Computed values

When Ti2Nb2MoNi (space group P4mm) is calculated with SOGGA, the volume is 15.3 Å³/atom.
We ran r2SCAN meta-GGA on Ta2Nb2Ru (space group C2/m) and found that its volume is 16.9 Å³/atom.
When Pd7InSb2 (space group I4/mmm) is calculated with PET-MAD-S 1.6 (machine-learned potential), the volume is 17.9 Å³/atom.
When Sr2SnO4 (strontium orthostannate) (space group Cmce) is calculated with MACE-MPA-0 (machine-learned potential), the volume is 15.3 Å³/atom.
We ran r2SCAN meta-GGA on Pd5Al2 (space group C2/c) and found that its volume is 14.6 Å³/atom.
When HfIrGe (space group Pnma) is calculated with r2SCAN meta-GGA, the volume is 16.4 Å³/atom.
When CdIn8 (space group I4/mmm) is calculated with OFR2, the volume is 25.2 Å³/atom.
We ran HSE06 hybrid DFT on CuZnP2O7 (space group C2/c) and found that its volume is 11.0 Å³/atom.